Calculated properties

r2SCAN+rVV10 fit to orders, Monte Carlo gives KMn$_2$PSe (No. 107) (transition: Néel) a T_N (fit to magnetic configurations) of 612 K. r2SCAN fit to orders, Monte Carlo predicts that AuCrSeS (No. 160) (transition: Néel) has a T_N (fit to magnetic configurations) of 77 K.